DFT results

crystal; symmetry; system; method; result
ordered W₀.₇₅Mo₀.₂₅O₃; No. 107; -; evGW@r²SCAN; computed bandgap energy 1.48 eV
intermetallic PtAlIn; No. 129; uniaxial strain ∥ [100]: +0.75%; DFT-r2SCAN; "c-axis lattice parameter 6.240 angstrom; theoretical density 9.574 g/cm³; mean NN distance 2.627 angstrom; minimum first-shell coordination distance d_min of Al 2.542 angstrom; first-shell Al bond distance (max.) 2.552 angstrom; ⟨ε⊥⟩ -0.268 %"
ordered PbS₀.₅Te₀.₅; No. 160; +0.5% (0001) biaxial strain; DFT-r2SCAN; "unit cell dimension a 4.445 angstrom; c-axis lattice parameter 86.03 angstrom; theoretical density 7.772 g/cm³; mean NN distance 3.093 angstrom; minimum first-shell coordination distance d_min of Te 3.233 angstrom; first-shell Te bond distance (max.) 3.241 angstrom"
Sc2Sn3N4; P-3m1; -; DFT-HSE06; computed bandgap energy 0.00 eV